Computed values

[LC-ωPBE-D3(BJ)/SMD//B3LYP-D4] aqueous cleavage of the In-O bond of In(OH)2(H2O)-OGa(OH)2(H2O) (a cluster model of an oxide of In, Ga, Zn or Sn, such as IGZO or ITO) by HF, 3 further explicit waters, etchant at 1 mol/L, a path on which the metal first binds the new group (remark: this method missed its lab check; includes the metal's uptake of water; the metal may hold too few waters; forms with a further bridge, which can be much lower, were left out): free energy of the pre-reaction complex with respect to the isolated reactants at 25 °C = -63.1 kJ/mol, free energy of activation for step 1 (In-O bond rupture with In-F bond formation) relative to the separate reactants at 25 °C = -23.8 kJ/mol, G_rel of the intermediate after coordination of a new non-water ligand to the metal and before bond cleavage (25 °C, reference: separated reactants) = -70.8 kJ/mol, free energy of the second transition state (In–O bond breaking) relative to the isolated reactants at 25 °C = -33.3 kJ/mol, G(product complex) − G(separated reactants) at 25 °C = -50.0 kJ/mol
[RPBE//rev-vdW-DF2] the reaction Al(Me-amd)I2* → AlI2* + Me-amd* on Al/Sc-terminated Al3Sc(111), Me-amd: N,N'-dimethylacetamidinate (remark: DFT didn't follow the whole path): E_a,app (from the gas-phase reactant) = 0.82 eV
[PBEsol on r2SCAN+rVV10 geometries] a free-standing (100) film of 6 cation layers cut from antipolar orthorhombic (Pbca) ZrO2, indexed on a 10.1 × 5.3 × 5.1 Å cell, with 4 H2O taken up on each face per 27 Å² cell (remark: not checked against measurements; some molecules are loosely bound and turn easily; sensitive to the arrangement of H): absolute value of the vacuum-level discontinuity across the film = 0.01 eV
[PBEsol ΔSCF on r2SCAN+rVV10 geometries] pristine (-111) facet of m-HfO2, surface Hf atom (bonded to 6 O and H, and to C of the adsorbate; 1.5 Å below the adsorbate-free surface's top heavy atom) beside intact adsorbed Hf(NEtMe)4, coverage 0.76 per nm² (remark: its lab check passed, but had no case like this; its calibration, in a metal, may not carry over; less sure for a transition metal in a compound): Hf 4f7/2 XPS binding energy referred to the vacuum level of the surface before adsorption and calibrated to a single measured peak = 21.18 eV
[PBE0-D3(BJ)//ωB97X-D3(BJ)] gaseous SbO(OH), name: hydroxooxoantimony (remark: not checked against measurements): vertical ionization energy = 9.96 eV, adiabatic IE = 9.63 eV, VEA = 1.15 eV, adiabatic electron affinity = 1.37 eV, E(neutral) − E(anion) at the anion's equilibrium geometry = 1.48 eV
[scalar-relativistic r2SCAN] Ni + Ta system (two neutral atoms in free space), lowest electronic state found, positive if the Ta end is positive: dipole moment function μ(R) at R = 1.4 Å = 1.28 D, dipole moment function μ(R) at R = 1.5 Å = 1.33 D, dipole moment function μ(R) at R = 1.6 Å = 1.36 D, dipole moment function μ(R) at R = 1.8 Å = 1.39 D, dipole moment function μ(R) at R = 2 Å = 1.36 D
[transition-state theory on HSE06-D3(BJ)//r2SCAN+rVV10] amorphous SiO2 with 4.1 OH/nm², reaction O-H* + Ru(EtCp)(dmpd) → O-Ru(EtCp)* + Hdmpd (Ru(EtCp)(dmpd) = (2,4-dimethylpentadienyl)(ethylcyclopentadienyl)ruthenium) at a full inhibitor layer of acetic acid (bound by AcOH + OH* → C2H3O2* + H2O; 3.4 per nm²), 1.45 nm² cell, gas at 10 Pa (remark: not checked against measurements; crowded by its periodic images; from a constrained structure, not a true saddle; one patch of a glass that a learned potential made; the slab has a lower form; with estimated vibrations): k_B T² d ln k/dT for the reaction from the adsorbed state at 250 °C = 1.87 eV, log10(k/s⁻¹) from the adsorbed state at 250 °C = -4.6
[r2SCAN+rVV10 on rescaled r2SCAN geometries] RhAl (Pm-3m, cubic), one O atom captured by the Al monovacancy, O next to 4 Al and 1 Rh, one Rh atom moved from its own site to a site of Al, including the vacancy's formation, O taken from H2O with release of H2, removed Al referred to the pure element (remark: not checked against measurements): energy of solution ΔE_sol (ZPE not included) = 4.62 eV, energy of solution corrected for zero-point vibrations using r2SCAN frequencies = 4.38 eV